Computed values

Crystal & Space group & Case & Method & Remark & Result \\
\hline
bare Cu(111) surface & - & ethanethiol adsorbed, 0.88 nm² cell & r2SCAN+rVV10 & - & molecular adsorption energy (negative if bound) -0.93 eV \\
HBr adsorbed on clean Si(100)-(2×2), primitive cell, buckled dimers & - & coverage 0.85 per nm², reacted: split into Br (on Si) and H (on Si), 1 Br-H bond opened & r2SCAN+rVV10 & - & net Bader charge on the adsorbate's original atoms -1.35 e; vacuum level shift on adsorption 0.06 eV \\
CCHCCHCO(ads) → CHCCHC(ads) + CO(ads) on Ni(111) & - & - & harmonic transition-state theory on r2SCAN+rVV10//rev-vdW-DF2 & the same calculation in rev-vdW-DF2 missed its lab check on barriers & log10 of the forward rate constant in s⁻¹ (200 °C) 4.4; log10 of the forward rate constant in s⁻¹ (300 °C) 6.1; log10 of the forward rate constant in s⁻¹ (400 °C) 7.3; log10 of the backward rate constant in s⁻¹ (300 °C, per site at unit coverages) 0.3 \\
carbon (C) & P63/mmc & graphitic structure, in tension along [10-10], other stresses relaxed & r2SCAN+rVV10 & - & shortest C-C distance (among the unstrained crystal's neighbours, at the highest stress) 1.43 Å; longest C-C distance (among the unstrained crystal's neighbours, at the highest stress) 1.78 Å \\